First-principles data

tetragonal Na10O3Cl4 [I4/mmm] by r2SCAN shifted to the HSE06 gap → refractive index at long wavelengths 1.59, electronic permittivity 2.54, refractive index at 589 nm 1.63, birefringence at long wavelengths 0.001, birefringence at 589 nm 0.000, Abbe number 24
K3Zn(NO3)Cl4 [Pnma] by HSE06 hybrid DFT → theoretical band gap 5.49 eV
triclinic C30H28Cl2N4O2Pt [P-1] by r2SCAN+rVV10 → electron density of states mass 11 m_e, effective density of conduction states at 300 K 8.7e+20 per cm³, distance to the next conduction band 0.09 eV, hole density of states mass 16 m_e, effective density of valence states at 300 K 1.7e+21 per cm³, distance to the next valence band 0.11 eV
MgAgAl3 [P-1] by r2SCAN meta-GGA → interband ε2 (3 eV) 10, interband ε2 (5 eV) 2.0
cubic Al7Hf [Fm-3m] by r2SCAN meta-GGA → mean Bader basin volume (Hf) 16.7 Å³, mean Bader basin volume (Al) 16.6 Å³
orthorhombic WUCsO6 [Imma] by HSE06 hybrid DFT → theoretical band gap 2.49 eV
tetragonal SnCu4Sr2Ge3 [P-4m2] by r2SCAN meta-GGA → field gradient Vzz (Sr) 2.35 ×10²¹ V/m², field gradient's asymmetry (Sr) 0.21, quadrupole coupling size (Sr) 17.3 MHz, highest NQR line (Sr) 2.88 MHz, field gradient Vzz (Sn) -18.4 ×10²¹ V/m², field gradient's asymmetry (Sn) 0.00
triclinic C16H14N4O3S [P-1] by r2SCAN+rVV10 → formation energy -0.06 eV per atom